First-principles data

| formula | system | method | remark | La–N stretching force constant for the nearest N atom [eV/Å²] | k_stretch(La–N) for the 2nd–3rd closest N atoms to La [eV/Å²] | La–N stretching force constant for the 4th nearest N atom [eV/Å²] |
|---|---|---|---|---|---|---|
| α-GaN | Ga-site La, q = +1, spin S = 1/2 | DFT-PBEsol | rough, as its electronic state depends on the k-points; sensitive to a small gap between the defect's levels | 6.7 | 8.4 | 7.6 |